Relaxed structures from a DFT study of MoO2F2 adsorbed on Mo(110) precovered with 10.7 Si per nm²

They can include metastable forms and reference structures, such as a clean host or a free molecule. Learned potentials proposed many of the starting structures, and made any amorphous part.

A slab (F2Mo65O2Si12), relaxed in rev-vdW-DF2 with the first 32 atoms held:
81
Lattice="10.9074 0 0 -3.6358 10.2836 0 0 0 25" pbc="T T F"
Mo 0 0 6
Mo 2.727 0 6
Mo 5.454 0 6
Mo 8.181 0 6
Mo -0.909 2.571 6
Mo 1.818 2.571 6
Mo 4.545 2.571 6
Mo 7.272 2.571 6
Mo -1.818 5.142 6
Mo 0.909 5.142 6
Mo 3.636 5.142 6
Mo 6.363 5.142 6
Mo -2.727 7.713 6
Mo 0 7.713 6
Mo 2.727 7.713 6
Mo 5.454 7.713 6
Mo 0.909 1.285 8.226
Mo 3.636 1.285 8.226
Mo 6.363 1.285 8.226
Mo 9.089 1.285 8.226
Mo 0 3.856 8.226
Mo 2.727 3.856 8.226
Mo 5.454 3.856 8.226
Mo 8.181 3.856 8.226
Mo -0.909 6.427 8.226
Mo 1.818 6.427 8.226
Mo 4.545 6.427 8.226
Mo 7.272 6.427 8.226
Mo -1.818 8.998 8.226
Mo 0.909 8.998 8.226
Mo 3.636 8.998 8.226
Mo 6.363 8.998 8.226
Mo 2.73 0 10.417
Mo 8.183 0.005 10.427
Mo 4.524 2.567 10.427
Mo 9.992 2.563 10.434
Mo 6.366 5.155 10.421
Mo -2.716 7.706 10.417
Mo 5.457 7.717 10.438
Mo -0.001 0.001 10.488
Mo 5.461 0.001 10.476
Mo 1.811 2.573 10.456
Mo 7.271 2.572 10.457
Mo -1.808 5.136 10.488
Mo 0.927 5.152 10.476
Mo 3.631 5.152 10.516
Mo 0.019 7.695 10.466
Mo 2.724 7.699 10.461
Mo 5.525 3.805 12.546
Mo -1.771 8.959 12.543
Mo 3.581 1.308 12.611
Mo 9.043 1.304 12.625
Mo 0.019 3.799 12.595
Mo 7.248 6.474 12.588
Mo 3.69 8.959 12.574
Mo 0.898 1.26 12.732
Mo 6.364 1.295 12.723
Mo 8.165 3.841 12.725
Mo 4.571 6.431 12.742
Mo 0.888 9.026 12.708
Mo 6.36 9.007 12.723
Mo 2.737 3.86 12.787
Mo -0.907 6.412 12.755
Mo 1.788 6.489 12.809
Si 0.809 4.926 14.544
Si 6.282 5.179 14.548
Si 7.96 0.024 14.63
Si 4.487 2.66 14.586
Si 9.893 2.699 14.622
Si -2.803 7.965 14.608
Si 2.55 8.232 14.632
Si -1.16 10.242 14.613
Si 3.873 5.023 14.738
Si 4.896 0.291 14.835
Si 10.412 0.308 14.847
Si 8.618 5.571 14.828
O 0.782 5.149 16.181
F 3.458 5.482 16.285
Mo 1.476 6.938 16.434
O 0.093 7.889 16.539
F 2.519 7.28 17.941

A slab (F2Mo65O2Si12, net moment 0.7 μB), relaxed in rev-vdW-DF2 with the first 32 atoms held:
81
Lattice="10.9074 0 0 -3.6358 10.2836 0 0 0 25" pbc="T T F"
Mo 0 0 6
Mo 2.727 0 6
Mo 5.454 0 6
Mo 8.181 0 6
Mo -0.909 2.571 6
Mo 1.818 2.571 6
Mo 4.545 2.571 6
Mo 7.272 2.571 6
Mo -1.818 5.142 6
Mo 0.909 5.142 6
Mo 3.636 5.142 6
Mo 6.363 5.142 6
Mo -2.727 7.713 6
Mo 0 7.713 6
Mo 2.727 7.713 6
Mo 5.454 7.713 6
Mo 0.909 1.285 8.226
Mo 3.636 1.285 8.226
Mo 6.363 1.285 8.226
Mo 9.089 1.285 8.226
Mo 0 3.856 8.226
Mo 2.727 3.856 8.226
Mo 5.454 3.856 8.226
Mo 8.181 3.856 8.226
Mo -0.909 6.427 8.226
Mo 1.818 6.427 8.226
Mo 4.545 6.427 8.226
Mo 7.272 6.427 8.226
Mo -1.818 8.998 8.226
Mo 0.909 8.998 8.226
Mo 3.636 8.998 8.226
Mo 6.363 8.998 8.226
Mo 2.729 0.005 10.432
Mo 8.186 0.001 10.418
Mo 4.54 2.565 10.437
Mo 9.983 2.564 10.431
Mo 0.915 5.151 10.421
Mo 0.001 7.716 10.439
Mo 2.734 7.706 10.417
Mo 0.007 0.001 10.482
Mo 5.447 0.005 10.484
Mo 1.818 2.572 10.46
Mo 7.268 2.572 10.453
Mo 3.642 5.133 10.484
Mo 9.084 5.146 10.505
Mo 6.376 5.154 10.474
Mo 5.474 7.7 10.461
Mo 8.176 7.699 10.461
Mo 0.066 3.807 12.547
Mo 3.678 8.969 12.54
Mo 3.59 1.307 12.625
Mo 9.034 1.31 12.616
Mo 5.501 3.804 12.6
Mo 1.79 6.477 12.597
Mo -1.771 8.952 12.582
Mo 0.911 1.29 12.738
Mo 6.352 1.266 12.738
Mo 2.717 3.843 12.73
Mo -0.879 6.422 12.723
Mo 4.529 6.433 12.734
Mo 0.909 9.011 12.729
Mo 6.338 9.019 12.714
Mo 8.19 3.858 12.774
Mo 7.26 6.464 12.792
Si 2.518 0.005 14.622
Si 4.46 2.712 14.612
Si 9.903 2.696 14.587
Si 0.793 5.179 14.551
Si 5.956 5.172 14.563
Si 2.639 7.998 14.621
Si 7.964 8.209 14.641
Si 4.278 10.247 14.621
Si 10.326 0.303 14.848
Si -1.666 5.103 14.775
Si 3.139 5.62 14.833
Si 4.946 0.323 14.858
O 6.127 5.318 16.191
O 8.797 5.599 16.28
Mo 7.3 6.821 16.517
F 5.748 7.881 16.854
F 8.165 7.59 17.969

A slab (F2Mo65O2Si12, net moment 1.8 μB), relaxed in rev-vdW-DF2 with the first 32 atoms held:
81
Lattice="10.9074 0 0 -3.6358 10.2836 0 0 0 25" pbc="T T F"
Mo 0 0 6
Mo 2.727 0 6
Mo 5.454 0 6
Mo 8.181 0 6
Mo -0.909 2.571 6
Mo 1.818 2.571 6
Mo 4.545 2.571 6
Mo 7.272 2.571 6
Mo -1.818 5.142 6
Mo 0.909 5.142 6
Mo 3.636 5.142 6
Mo 6.363 5.142 6
Mo -2.727 7.713 6
Mo 0 7.713 6
Mo 2.727 7.713 6
Mo 5.454 7.713 6
Mo 0.909 1.285 8.226
Mo 3.636 1.285 8.226
Mo 6.363 1.285 8.226
Mo 9.089 1.285 8.226
Mo 0 3.856 8.226
Mo 2.727 3.856 8.226
Mo 5.454 3.856 8.226
Mo 8.181 3.856 8.226
Mo -0.909 6.427 8.226
Mo 1.818 6.427 8.226
Mo 4.545 6.427 8.226
Mo 7.272 6.427 8.226
Mo -1.818 8.998 8.226
Mo 0.909 8.998 8.226
Mo 3.636 8.998 8.226
Mo 6.363 8.998 8.226
Mo 8.18 0.007 10.44
Mo -0.904 2.561 10.419
Mo 1.832 2.561 10.446
Mo 4.55 2.568 10.44
Mo 7.274 2.582 10.445
Mo 0.92 5.141 10.419
Mo 6.359 5.152 10.444
Mo -0.009 7.707 10.445
Mo 2.72 7.711 10.44
Mo 8.17 7.713 10.444
Mo -0.905 10.28 10.44
Mo 3.643 5.143 10.489
Mo 9.084 5.146 10.489
Mo 5.443 7.72 10.476
Mo 1.825 10.279 10.48
Mo 7.273 10.277 10.489
Mo 0.06 3.814 12.532
Mo 9.072 1.343 12.607
Mo 5.495 3.83 12.618
Mo 1.757 6.425 12.607
Mo 7.225 6.461 12.637
Mo -1.779 8.968 12.618
Mo 3.678 8.968 12.623
Mo 0.911 1.282 12.74
Mo 3.62 1.297 12.651
Mo 6.383 1.3 12.722
Mo 2.731 3.856 12.741
Mo 8.189 3.877 12.729
Mo -0.926 6.412 12.729
Mo 4.542 6.444 12.747
Mo 0.902 8.974 12.723
Mo 6.346 8.996 12.748
Si 2.602 0.036 14.545
Si 4.471 2.678 14.545
Si 8.133 0.085 14.594
Si -0.966 2.849 14.62
Si 0.628 5.103 14.62
Si 6.201 5.137 14.63
Si 2.631 7.729 14.595
Si -2.776 7.868 14.63
Si 2.018 10.142 14.737
Si 10.497 0.44 14.842
Si 3.085 5.382 14.842
Si 8.606 5.484 14.849
O 2.895 0.123 16.144
O 4.488 2.375 16.145
Mo 4.678 0.551 16.91
F 6.199 1.139 17.854
F 0.982 9.213 17.867

A slab (F2Mo65O2Si12), relaxed in rev-vdW-DF2 with the first 32 atoms held:
81
Lattice="10.9074 0 0 -3.6358 10.2836 0 0 0 25" pbc="T T F"
Mo 0 0 6
Mo 2.727 0 6
Mo 5.454 0 6
Mo 8.181 0 6
Mo -0.909 2.571 6
Mo 1.818 2.571 6
Mo 4.545 2.571 6
Mo 7.272 2.571 6
Mo -1.818 5.142 6
Mo 0.909 5.142 6
Mo 3.636 5.142 6
Mo 6.363 5.142 6
Mo -2.727 7.713 6
Mo 0 7.713 6
Mo 2.727 7.713 6
Mo 5.454 7.713 6
Mo 0.909 1.285 8.226
Mo 3.636 1.285 8.226
Mo 6.363 1.285 8.226
Mo 9.089 1.285 8.226
Mo 0 3.856 8.226
Mo 2.727 3.856 8.226
Mo 5.454 3.856 8.226
Mo 8.181 3.856 8.226
Mo -0.909 6.427 8.226
Mo 1.818 6.427 8.226
Mo 4.545 6.427 8.226
Mo 7.272 6.427 8.226
Mo -1.818 8.998 8.226
Mo 0.909 8.998 8.226
Mo 3.636 8.998 8.226
Mo 6.363 8.998 8.226
Mo 2.73 0.006 10.442
Mo -0.904 2.558 10.423
Mo 1.83 2.565 10.42
Mo 4.556 2.568 10.415
Mo 7.284 2.558 10.426
Mo 0.918 5.143 10.414
Mo 6.38 5.167 10.443
Mo 8.187 0.003 10.459
Mo 3.639 5.147 10.478
Mo 9.085 5.132 10.473
Mo -0.008 7.724 10.463
Mo 2.713 7.709 10.455
Mo 5.441 7.722 10.491
Mo 8.162 7.707 10.453
Mo 1.825 10.27 10.51
Mo 7.27 10.275 10.49
Mo 5.514 3.825 12.527
Mo 3.608 1.346 12.629
Mo 0.042 3.812 12.561
Mo 1.776 6.422 12.621
Mo -1.826 8.954 12.618
Mo 0.929 1.328 12.677
Mo 6.38 1.301 12.728
Mo 9.083 1.331 12.65
Mo 2.723 3.881 12.697
Mo 8.181 3.866 12.707
Mo -0.876 6.362 12.691
Mo 7.245 6.465 12.672
Mo 3.663 8.944 12.676
Mo 4.576 6.405 12.776
Mo 0.87 8.998 12.774
Mo 6.354 8.992 12.784
Si 2.591 0.056 14.534
Si 8.037 0.061 14.531
Si 0.748 5.034 14.63
Si 6.163 5.058 14.619
Si 2.606 7.783 14.56
Si 10.739 0.315 14.743
Si 5.001 0.636 14.743
Si -0.873 2.724 14.669
Si 4.444 3.005 14.673
Si -2.026 7.61 14.67
Si 3.145 5.309 14.822
Si 8.588 5.237 14.851
F 7.895 0.089 16.144
O -1.06 7.956 16.06
O 1.995 8.153 16.087
Mo 0.385 9.139 16.241
F 0.168 10.241 17.726

A slab (F2Mo65O2Si12), relaxed in rev-vdW-DF2 with the first 32 atoms held:
81
Lattice="10.9074 0 0 -3.6358 10.2836 0 0 0 25" pbc="T T F"
Mo 0 0 6
Mo 2.727 0 6
Mo 5.454 0 6
Mo 8.181 0 6
Mo -0.909 2.571 6
Mo 1.818 2.571 6
Mo 4.545 2.571 6
Mo 7.272 2.571 6
Mo -1.818 5.142 6
Mo 0.909 5.142 6
Mo 3.636 5.142 6
Mo 6.363 5.142 6
Mo -2.727 7.713 6
Mo 0 7.713 6
Mo 2.727 7.713 6
Mo 5.454 7.713 6
Mo 0.909 1.285 8.226
Mo 3.636 1.285 8.226
Mo 6.363 1.285 8.226
Mo 9.089 1.285 8.226
Mo 0 3.856 8.226
Mo 2.727 3.856 8.226
Mo 5.454 3.856 8.226
Mo 8.181 3.856 8.226
Mo -0.909 6.427 8.226
Mo 1.818 6.427 8.226
Mo 4.545 6.427 8.226
Mo 7.272 6.427 8.226
Mo -1.818 8.998 8.226
Mo 0.909 8.998 8.226
Mo 3.636 8.998 8.226
Mo 6.363 8.998 8.226
Mo 4.551 2.56 10.412
Mo 7.289 2.574 10.442
Mo 6.376 5.14 10.424
Mo 2.702 7.69 10.445
Mo 5.46 7.71 10.418
Mo 8.176 7.711 10.438
Mo 4.543 10.282 10.415
Mo 2.725 0.008 10.457
Mo -0.908 2.57 10.466
Mo 1.802 2.576 10.466
Mo -1.802 5.14 10.507
Mo 0.917 5.147 10.459
Mo 3.653 5.146 10.456
Mo -0.012 7.716 10.478
Mo -3.632 10.282 10.5
Mo 1.816 10.278 10.473
Mo 3.662 8.964 12.537
Mo 3.639 1.304 12.615
Mo 5.526 3.81 12.567
Mo 1.765 6.432 12.64
Mo 7.21 6.439 12.605
Mo -1.775 8.963 12.64
Mo 6.372 1.289 12.692
Mo 9.031 1.302 12.651
Mo 0.035 3.897 12.689
Mo 2.815 3.853 12.68
Mo -0.917 6.444 12.738
Mo 4.538 6.428 12.693
Mo 6.333 8.97 12.684
Mo 0.89 1.297 12.773
Mo 8.184 3.863 12.761
Mo 0.916 8.982 12.795
Si 2.528 0.131 14.546
Si -0.899 2.591 14.593
Si 4.608 2.697 14.618
Si 6.063 5.141 14.645
Si 2.693 7.875 14.588
Si 8.029 7.891 14.605
Si 10.223 0.111 14.743
Si 4.155 10.229 14.669
Si 5.205 0.352 14.801
Si 1.428 4.06 14.753
Si 8.49 5.507 14.815
Si 3.381 5.573 14.838
O 2.168 0.48 16.113
O 1.484 3.179 16.144
Mo 0.516 1.491 16.43
F 0.033 0.018 17.55
F -0.51 2.455 17.68
